A Zn atom (bonded to 4 O at 1.94 to 2.02 Å) (the lower in coupling of 2 such) in amorphous multicomponent oxide with In, Ga and Zn cations in a mole ratio of 1:3:6 (melt-quench model no. 3, without defects) was studied in DFT (r2SCAN) (remark: such values missed their lab check; a learned potential made the glass), where its QCC C_Q for Zn-67 equals -17.4 MHz and its quadrupolar asymmetry parameter η_Q equals 0.54.

A Zn atom (bonded to 4 O; 2.97 Å from the defect) at an O vacancy (charge +2; the missing O was bonded to 1 In, 1 Ga and 1 Zn; nearest metals Zn at 2.1 Å, Ga at 2.4 Å, In at 2.5 Å, In at 3.0 Å and Zn at 3.0 Å) in amorphous In-Ga-Zn oxide (In:Ga:Zn = 4:2:3) was studied in LAK on r2SCAN geometries (remark: such values missed their lab check; a learned potential made the glass), where its QCC C_Q for Zn-67 equals 27.7 MHz.

Within LAK on r2SCAN geometries, a Zn atom (bonded to 4 O; 3.87 Å from the defect) at an O vacancy holding one H (charge -1; as H on metal; the missing O was bonded to 2 In and 1 Zn; nearest metals In at 2.0 Å, Zn at 2.3 Å, In at 2.5 Å, Ga at 2.8 Å and Ga at 3.4 Å) in amorphous multicomponent oxide with In, Ga and Zn cations in a mole ratio of 3:2:1 (remark: such values missed their lab check; a learned potential made the glass; it may ionize in a larger cell; metals trap two of the electrons, and in HSE06 such forms are almost never as stable as charge +1) is found to have a QCC C_Q for Zn-67 of 24.8 MHz.

A Zn atom (bonded to 4 O; to 5 O without the defect; 3.55 Å from the defect) at interstitial H (charge -1; as H on metal; nearest metals Zn at 1.7 Å, In at 1.9 Å, In at 2.9 Å, Zn at 3.1 Å and In at 3.5 Å) in amorphous multicomponent oxide with In, Ga and Zn cations in a mole ratio of 5:1:3 was studied in HSE06 on r2SCAN geometries (remark: such values missed their lab check; a learned potential made the glass; usually not the lowest form at this charge; includes a lasting rearrangement of the glass), where its QCC C_Q for Zn-67 equals 34.1 MHz.